* amorphous multicomponent oxide with In, Ga and Zn cations in a mole ratio of 1:2:1, H atom (of a hydroxyl; nearest O at 0.985 and 1.76 Å; its O has Ga at 1.87 Å (which has 4 O), Zn at 2.10 Å (5 O)) at interstitial H (charge +1; as a hydroxyl; nearest metals Ga at 2.4 Å, Ga at 2.8 Å, Ga at 2.8 Å, Zn at 2.8 Å and Ga at 2.9 Å): LAK on r2SCAN geometries (remark: such values missed their lab check, which had only other elements; a learned potential made the glass; includes a lasting rearrangement of the glass) ²H C_Q 0.229 MHz, quadrupole asymmetry parameter η 0.06
* amorphous multicomponent oxide with In, Ga and Zn cations in a mole ratio of 2:1:3, H atom (of a hydroxyl; nearest O at 0.995 and 1.77 Å; its O has Zn at 2.00 Å (which has 4 O), Zn at 2.04 Å (4 O), In at 2.46 Å (6 O)) at interstitial H (charge +1; as a hydroxyl; nearest metals Zn at 2.5 Å, Zn at 2.5 Å, Zn at 2.6 Å, In at 2.7 Å and In at 3.2 Å): LAK on r2SCAN geometries (remark: such values missed their lab check, which had only other elements; a learned potential made the glass; includes a lasting rearrangement of the glass) ²H C_Q 0.206 MHz, quadrupole asymmetry parameter η 0.01
* amorphous In-Ga oxide (In:Ga = 2:1), H atom (of a hydroxyl; nearest O at 0.994 and 1.70 Å; its O has In at 2.24 Å (which has 3 O), In at 2.29 Å (5 O), In at 2.33 Å (7 O)) at interstitial H (charge -1; as a hydroxyl; nearest metals In at 2.6 Å, In at 2.6 Å, In at 2.6 Å, Ga at 2.8 Å and In at 2.9 Å): HSE06 on r2SCAN geometries (remark: such values missed their lab check, which had only other elements; a learned potential made the glass; it may ionize in a larger cell; metals trap two of the electrons, and in HSE06 such forms are almost never as stable as charge +1) ²H C_Q 0.209 MHz, quadrupole asymmetry parameter η 0.04
* amorphous In-Ga-Zn oxide (In:Ga:Zn = 2:1:2), H atom (neighbours Ga at 1.55 Å (which has 3 O), Ga at 1.92 Å (4 O); nearest O at 2.23 and 2.52 Å) at interstitial H (charge -1; as H on metal; nearest metals Ga at 1.6 Å, Ga at 1.9 Å, Zn at 3.1 Å, In at 3.1 Å and Ga at 3.4 Å): LAK on r2SCAN geometries (remark: such values missed their lab check, which had only other elements; a learned potential made the glass; usually not the lowest form at this charge; includes a lasting rearrangement of the glass) ²H C_Q 0.086 MHz, quadrupole asymmetry parameter η 0.24
* amorphous Ga-Zn oxide (Ga:Zn = 1:2), H atom (neighbours Ga at 1.58 Å (which has 3 O); nearest O at 2.63 and 2.64 Å; H at 1.88 Å) at an O vacancy holding two H (charge +2; as one H on metal and a hydroxyl; the missing O was bonded to 1 Ga and 3 Zn; nearest metals Ga at 1.7 Å, Zn at 2.3 Å, Zn at 2.8 Å, Zn at 3.0 Å and Zn at 3.4 Å): LAK on r2SCAN geometries (remark: such values missed their lab check, which had only other elements; a learned potential made the glass) ²H C_Q 0.076 MHz, quadrupole asymmetry parameter η 0.10
* amorphous multicomponent oxide with In, Ga and Zn cations in a mole ratio of 3:1:1, H atom (of a hydroxyl; nearest O at 0.973 and 2.11 Å; its O has Zn at 1.98 Å (which has 4 O), In at 2.10 Å (5 O)) at interstitial H (charge +1; as a hydroxyl; nearest metals Zn at 2.4 Å, In at 2.6 Å, In at 2.7 Å, In at 2.8 Å and In at 3.4 Å): HSE06 on r2SCAN geometries (remark: such values missed their lab check, which had only other elements; a learned potential made the glass) ²H C_Q 0.275 MHz, quadrupole asymmetry parameter η 0.09
* amorphous multicomponent oxide with In, Ga and Zn cations in a mole ratio of 2:3:1, H atom (neighbours Ga at 1.70 Å (which has 4 O), In at 2.16 Å (5 O); nearest O at 2.48 and 2.48 Å) at interstitial H (charge -1; as H on metal; nearest metals Ga at 1.7 Å, In at 2.2 Å, Ga at 2.8 Å, Zn at 2.9 Å and In at 3.0 Å): r2SCAN meta-GGA (remark: such values missed their lab check, which had only other elements; a learned potential made the glass; usually not the lowest form at this charge; includes a lasting rearrangement of the glass) ²H C_Q 0.063 MHz, quadrupole asymmetry parameter η 0.07
* a-In-Ga-O (cation ratio In:Ga = 1:2), H atom (of a hydroxyl; nearest O at 0.982 and 1.89 Å; its O has Ga at 1.87 Å (which has 4 O), Ga at 2.00 Å (5 O)) at interstitial H (charge -1; as a hydroxyl; nearest metals Ga at 2.3 Å, Ga at 2.4 Å, Ga at 2.6 Å, Ga at 3.0 Å and In at 3.3 Å): r2SCAN meta-GGA (remark: such values missed their lab check, which had only other elements; a learned potential made the glass; metals trap two of the electrons, and in HSE06 such forms are almost never as stable as charge +1) ²H C_Q 0.241 MHz, quadrupole asymmetry parameter η 0.10
* a-In-Ga-O (cation ratio In:Ga = 1:5), H atom (neighbours Ga at 1.57 Å (which has 4 O); nearest O at 2.43 and 2.43 Å) at interstitial H (charge -1; as H on metal; nearest metals Ga at 1.6 Å, Ga at 2.3 Å, Ga at 2.4 Å, Ga at 2.8 Å and Ga at 3.0 Å): HSE06 on r2SCAN geometries (remark: such values missed their lab check, which had only other elements; a learned potential made the glass; usually not the lowest form at this charge) ²H C_Q 0.068 MHz, quadrupole asymmetry parameter η 0.30
* amorphous multicomponent oxide with In, Ga and Zn cations in a mole ratio of 3:2:1, H atom (neighbours Ga at 1.63 Å (which has 3 O), Zn at 1.83 Å (4 O); nearest O at 2.59 and 2.61 Å) at an O vacancy holding one H (charge -1; as H on metal; the missing O was bonded to 1 In, 1 Ga and 1 Zn; nearest metals Zn at 1.9 Å, Ga at 1.9 Å, In at 2.2 Å, Ga at 3.2 Å and In at 3.7 Å): LAK on r2SCAN geometries (remark: such values missed their lab check, which had only other elements; a learned potential made the glass; metals trap two of the electrons, and in HSE06 such forms are almost never as stable as charge +1) ²H C_Q 0.077 MHz, quadrupole asymmetry parameter η 0.10
* a-In-Zn-O (cation ratio In:Zn = 1:1), H atom (of a hydroxyl; nearest O at 0.985 and 1.91 Å; its O has In at 2.17 Å (which has 5 O), Zn at 2.18 Å (5 O), In at 2.36 Å (5 O)) at interstitial H (charge -1; as a hydroxyl; nearest metals Zn at 2.5 Å, Zn at 2.5 Å, In at 2.6 Å, In at 2.9 Å and In at 3.1 Å): HSE06 on r2SCAN geometries (remark: such values missed their lab check, which had only other elements; a learned potential made the glass; it may ionize in a larger cell; metals trap two of the electrons, and in HSE06 such forms are almost never as stable as charge +1; includes a lasting rearrangement of the glass) ²H C_Q 0.239 MHz, quadrupole asymmetry parameter η 0.03
* amorphous Ga-Zn oxide (Ga:Zn = 5:1), H atom (of a hydroxyl; nearest O at 0.970 and 1.90 Å; its O has Ga at 1.92 Å (which has 5 O), Ga at 2.17 Å (5 O)) at interstitial H (charge -1; as a hydroxyl; nearest metals Ga at 2.3 Å, Ga at 2.3 Å, Zn at 3.0 Å, Ga at 3.0 Å and Ga at 3.1 Å): LAK on r2SCAN geometries (remark: such values missed their lab check, which had only other elements; a learned potential made the glass; the structure isn't a minimum in HSE06; metals trap two of the electrons) ²H C_Q 0.275 MHz, quadrupole asymmetry parameter η 0.11
* a-In-Zn-O (cation ratio In:Zn = 1:3), H atom (of a hydroxyl; nearest O at 1.005 and 1.64 Å; its O has Zn at 2.04 Å (which has 4 O), Zn at 2.07 Å (4 O), In at 2.31 Å (6 O)) at interstitial H (charge +1; as a hydroxyl; nearest metals Zn at 2.2 Å, Zn at 2.5 Å, In at 2.7 Å, In at 2.8 Å and Zn at 2.8 Å): r2SCAN meta-GGA (remark: such values missed their lab check, which had only other elements; a learned potential made the glass) ²H C_Q 0.184 MHz, quadrupole asymmetry parameter η 0.04
* a-Ga-Zn-O (cation ratio Ga:Zn = 1:1), H atom (of a hydroxyl; nearest O at 0.973 and 1.85 Å; its O has Ga at 1.90 Å (which has 5 O), Zn at 2.02 Å (4 O)) at interstitial H (charge +1; as a hydroxyl; nearest metals Ga at 2.4 Å, Ga at 2.4 Å, Zn at 2.5 Å, Zn at 2.6 Å and Zn at 2.9 Å): LAK on r2SCAN geometries (remark: such values missed their lab check, which had only other elements; a learned potential made the glass) ²H C_Q 0.263 MHz, quadrupole asymmetry parameter η 0.08
* amorphous-phase In$_{2}$O$_{3}$, H atom (of a hydroxyl; nearest O at 0.985 and 1.78 Å; its O has In at 2.22 Å (which has 6 O), In at 2.25 Å (6 O), In at 2.27 Å (6 O)) at interstitial H (charge +1; as a hydroxyl; nearest metals In at 2.4 Å, In at 2.7 Å, In at 2.8 Å, In at 2.9 Å and In at 3.7 Å): HSE06 on r2SCAN geometries (remark: such values missed their lab check, which had only other elements; a learned potential made the glass) ²H C_Q 0.238 MHz, quadrupole asymmetry parameter η 0.02
* amorphous multicomponent oxide with In, Ga and Zn cations in a mole ratio of 1:3:6, H atom (of a hydroxyl; nearest O at 0.993 and 1.77 Å; its O has Zn at 1.97 Å (which has 4 O), Zn at 2.07 Å (4 O), In at 2.34 Å (6 O)) at interstitial H (charge +1; as a hydroxyl; nearest metals Zn at 2.3 Å, Zn at 2.4 Å, Zn at 2.5 Å, Zn at 2.6 Å and In at 2.8 Å): LAK on r2SCAN geometries (remark: such values missed their lab check, which had only other elements; a learned potential made the glass; includes a lasting rearrangement of the glass) ²H C_Q 0.209 MHz, quadrupole asymmetry parameter η 0.03